First-principles data

[transition-state theory on ωB97M-V//r²SCAN+rVV10] SiOCH, modeled as methylated amorphous SiO₂ with 2.8 Si-CH₃ and 1.4 OH per nm², reaction O-H* + SiH2(NEt2)2 → O-SiH2(NEt2)* + HNEt2 (SiH2(NEt2)2 = bis(diethylamino)silane), lateral cell area 1.45 nm², under 10 Pa of gas (remark: r2SCAN+rVV10 missed its lab check on sticking probabilities; a higher saddle may lie on the way; one patch of a glass that a learned potential made; the slab may have a lower form): log10 of the site-normalized net reaction rate in s⁻¹ at 150 °C, with competing channels neglected = 2.8, log10 of the site-normalized net reaction rate in s⁻¹ at 250 °C, with competing channels neglected = 1.6, log10 of the site-normalized net reaction rate in s⁻¹ at 350 °C, with competing channels neglected = 0.8, log10 of the site-normalized net reaction rate in s⁻¹ at 450 °C, with competing channels neglected = 0.2
[rev-vdW-DF2] CHCHCH on the (211) surface of rhodium: closest C(ads)–Rh(surf) contact = 2.03 Å, internal C-H bond length of the adsorbate = 1.10 Å, carbon–carbon bond length in the adsorbate = 1.43 Å
[rev-vdW-DF2] reaction SiH3SiH2SiH2* → SiH3SiH2* + SiH2* on Si/Ti-terminated C54-TiSi2(131) (axes a < b < c) (remark: not checked against measurements; a bond is so stretched that an adsorbate may be little more than its pieces; an adsorbate has partly split): surface reaction energy ΔE, each adsorbate in its own cell = -0.83 eV
[r²SCAN+rVV10//rev-vdW-DF2] the reaction Mo(N(CH3)2)4* + O* → Mo(CH3NCH2)(N(CH3)2)3* + OH* on Mo(110) precovered with 9.1 O per nm², 1.75 nm² cell (remark: the same calculation in rev-vdW-DF2 missed its lab check on clean surfaces' barriers; the clean surface's cell may differ in width): TS energy shift, covered minus clean surface, gas-referenced = 0.98 eV
[PW6B95-D3(BJ)//ωB97X-D3(BJ)] the product complex of the gas-phase ligand exchange ZrF4 + AlH(CH3)2 → ZrHF3 + Al(CH3)2F, singlet (remark: not checked against measurements): enthalpy change from the free reactants at 298 K = -117.6 kJ mol⁻¹
[ωB97M-V//ωB97X-D3(BJ)] dissociative electron ionisation of an isolated TiCl₃(OAc) molecule giving neutral TiCl₂(OAc), Cl⁺ and 2 outgoing electrons (remark: not checked against measurements): thermochemical threshold Eth(0 K) = 16.02 eV
[transition-state theory on rev-vdW-DF2//r²SCAN+rVV10] Si(110) saturated with one H on every outermost Si atom, reaction Si-H* + MoO2Cl2 → Si-MoO2Cl* + HCl (ligand exchange on a hydrogen-ended surface), 1.25 nm² surface cell (remark: not checked against measurements): log10 of the number of barrier crossings per second per free site from the gas at 1 Torr, 100 °C = -18.9, log10 of the number of barrier crossings per second per free site from the gas at 1 Torr, 200 °C = -14.7, log10 of the number of barrier crossings per second per free site from the gas at 1 Torr, 300 °C = -11.9, log10 of the number of barrier crossings per second per free site from the gas at 1 Torr, 400 °C = -10.0, log10 k (s⁻¹) for barrier crossing from the adsorbed state, 100 °C = -10.8, log10 k (s⁻¹) for barrier crossing from the adsorbed state, 200 °C = -5.9
[RPBE on rescaled rev-vdW-DF2 geometries] substitutional As at the Si site 2.6 Å below the Si/Ti-terminated Ti₅Si₃(0001) surface (remark: the same calculation in rev-vdW-DF2 missed its lab check on pure metals): formation energy of substitutional As at the Si site relative to AsH₃(g) − 3/2 H₂(g) and Si(s) = -0.66 eV, ΔE_seg (this site minus the equivalent site at 5.1 Å depth) = 0.02 eV
[r²SCAN+rVV10] substrate-free HfO₂ film with a thickness of 8 cation layers, cut parallel to the (101) plane of the polar Pca21 crystal, [001] polar axis, oxygen replaced with nitrogen on the positive face and with fluorine on the negative, 1 per face per 36 Å² cell (remark: not checked against measurements): mean Bader charge of the cations in cation layer 7 from the face the polarization points toward = 2.66 e, mean Bader charge of the cations in cation layer 8 from the face the polarization points toward = 2.62 e
[PBE0-D3(BJ)//ωB97X-D3(BJ)] gas-phase dissociative ionization e⁻ + SnCl3(acac) → SnCl2(acac) + Cl⁺ + 2 e⁻, acac: acetylacetonato (remark: not checked against measurements): thermochemical threshold Eth(0 K) = 16.39 eV
[PBE0-D3(BJ)] gaseous GeCl4(thf), thf: tetrahydrofuran: molecular dipole = 2.26 D, HOMO energy level = -7.54 eV, calculated HOMO-LUMO separation = 5.21 eV, ZPE correction to the electronic energy = 325.6 kJ mol⁻¹, standard-state entropy at 298 K = 509 J/(mol K), harmonic wavenumber of the most intense infrared absorption = 456 cm-1
[DFT (r2SCAN)] W (space group Im-3m), free-standing (100) slab, 0.63 nm thick,, decomposed using atomic-sphere projections, conduction along [001] at 300 K, film of 4 atomic planes (remark: magnetic here, unlike the bulk, perhaps spuriously; functionals differ widely on its moments): fraction of the ballistic conductance carried by layer 1 from the top = 36.6 %, fraction of the ballistic conductance carried by layer 2 from the top = 13.4 %
[LAK on r²SCAN geometries] amorphous 2:1:1 indium-gallium-zinc oxide, O atom (bonded to 2 In and 2 Zn; to 2 In and 1 Zn without the defect; 2.66 Å from the defect) at an O vacancy holding one H (charge -1; as H on metal; the missing O was bonded to 3 In and 1 Zn; nearest metals Ga at 1.6 Å, In at 1.7 Å, In at 2.4 Å, Zn at 3.0 Å and In at 3.6 Å) (remark: such values missed their lab check; a learned potential made the glass; metals trap two of the electrons, and in HSE06 such forms are almost never as stable as charge +1): ¹⁷O QCC (C_Q) = -2.86 MHz
[optB88-vdW//rev-vdW-DF2] the reaction CH2C(O)O* + O* → CHC(O)O* + OH* on Ru(10-15) (remark: the same calculation in rev-vdW-DF2 missed its lab check): ETS − EIS, with the reactants adsorbed separately as the initial state = 1.65 eV
[LAK + defect scattering theory] Ni₂Al₃ (space group P-3m1), Cu at an interstitial site (remark: not checked against measurements): direction-averaged residual resistivity per atomic percent in the dilute limit = 2.95 μΩ cm per at.%
[rev-vdW-DF2//r²SCAN+rVV10] hydroxylated m-ZrO₂(-111) with 4.5 bridging OH/nm², reaction O-H* + MoCp2H2 → O-MoH(C5H5)2* + H2 (MoCp2H2 = bis(cyclopentadienyl)dihydridomolybdenum), 1.33 nm² supercell (remark: r2SCAN+rVV10 missed its lab check on barriers; includes a rearrangement of the surface): surface reaction barrier starting from the adsorbed state = 1.88 eV